Calculated properties

PBEsol run on tetragonal Ir₇Al (space group I4/mmm), keeping the Ni₇Al lattice finished: mean distance to the nearest neighbour = 2.457 Å, mean distance from the Ir site to its 12 nearest neighbours = 2.469 Å
r²SCAN run on LaIrSbO6 (space group P-31m) finished: magnetic moment = 0.1 μB per atom